First-principles data

## Ir on Ta's site in amorphous Ta50N32O18, mean over sites
PBEsol on r²SCAN geometries results
remark: not checked against measurements; a learned potential made the glass; only 1 site gave a value; sites were chosen for an easy hop of the host's atom
vacancy-mechanism activation energy referenced to Ta self-diffusion, ΔE_m − E_b with E_b positive for attraction: 0.13 eV

## P on Ta's site in amorphous TaB2, mean over sites
r2SCAN results
remark: not checked against measurements; a learned potential made the glass; some hops differ from the host atom's; only 2 sites gave a value; sites were chosen for an easy hop of the host's atom
vacancy-mechanism activation energy referenced to Ta self-diffusion, ΔE_m − E_b with E_b positive for attraction: -1.94 eV